Computed values

bixbyite In2O3 (space group Ia-3), indium diffusion via vacancies, ion charge: 3, path: the easiest by HSE06 on a learned potential's paths => diffusion barrier 2.02 eV
monoclinic ordered Hf0.5Zr0.5O2 (space group Pc), Ta_Hf–H_i complex, compositionally ordered alloy by HSE06 => pair binding energy (positive = bound) for Fermi level at the host's own trapped hole's level -0.12 eV, pair binding energy (positive = bound) for EF at midgap -0.12 eV, pair binding energy (positive = bound) for neutral pair from neutral constituents 2.24 eV
triclinic AgGeH2F8 (space group P-1) by r2SCAN+rVV10 => calculated Eg^dir 1.43 eV
Heusler Co2TaGa(110) surface, Co2TaGa termination above Co2TaGa by r²SCAN => surface energy 2.59 J m⁻²